{"formula": "interstitial H near the interface of amorphous SiO2 on monolayer MoS2", "case": "0.4 Å into the monolayer MoS2 from interface 1, bonded to 1 O at charge +1, bonded to 1 S at charge -1", "xc": "HSE06+D3(BJ)", "remark": "one site in one model; this method missed its lab check", "95Mo isotropic hyperfine interaction at the main spin-bearing atom, charge state 0 [MHz]": 39.2}